With r2SCAN+rVV10, we obtain for Cs₂NaTlAs₂ [Ibam] an energy of formation of -0.55 eV/atom.

Calculations on Pd₇SnGe₂ [I4/mmm] with DFT (r2SCAN) yield an energy of formation of -0.49 eV/atom.

With r2SCAN+rVV10, we obtain for Na₂LiScBr₆ [R3] an energy of formation of -1.83 eV/atom.

With DFT (r2SCAN), we obtain for Y3In5S12 [P21/m] an energy of formation of -1.37 eV/atom.

With DFT (r2SCAN), we obtain for KSr3(CO3)4 [R32] an energy of formation of -2.16 eV/atom.

With DFT (r2SCAN), we obtain for SrNi₃Ga₂ [P6/mmm] an energy of formation of -0.39 eV/atom.

With DFT (r2SCAN), we obtain for YRu₂ [P6₃/mmc] an energy of formation of -0.31 eV/atom.

With DFT (r2SCAN), we obtain for Ba₃MgGa₂ [P2₁/c] an energy of formation of -0.27 eV/atom.

Calculations on SrPdAuSn₂ [I4̄m2] with DFT (r2SCAN) yield an energy of formation of -0.63 eV/atom.

Calculations on ScCu₃Ga₂ [P6₃/mmc] with DFT (r2SCAN) yield an energy of formation of -0.32 eV/atom.

Calculations on Cs₃AuF₇ [P4/mbm] with DFT (r2SCAN) yield an energy of formation of -2.21 eV/atom.

Calculations on Ca2Pd3AuAl4 [P-4m2] with DFT (r2SCAN) yield an energy of formation of -0.76 eV/atom.

With DFT (r2SCAN), we obtain for CaPd₂P [Cmcm] an energy of formation of -0.85 eV/atom.

With r2SCAN+U, we obtain for CuCrAsO₆ [P4₂nm] an energy of formation of -1.34 eV/atom.

Calculations on MgNb₂Co₂ [P4/mbm] with DFT (r2SCAN) yield an energy of formation of -0.01 eV/atom.

Calculations on LaY₅N₆ [C2/m] with DFT (r2SCAN) yield an energy of formation of -1.85 eV/atom.